Computed values

Calculations on B19 AuCd (space group Pmma) (single-crystalline, (010) top surface, I ∥ [100], specularity parameter p = 0 at all surfaces) with r2SCAN + a Boltzmann size-effect model (remark: not checked against measurements; its bulk resistivity comes from a calculation that missed its lab check) yield a thin-film resistivity at 295 K and 5 nm thickness of 16.2 μΩ-cm, a thin-film resistivity at 295 K and 10 nm thickness of 11.5 μΩ-cm and a thin-film resistivity at 295 K and 20 nm thickness of 9.08 μΩ-cm.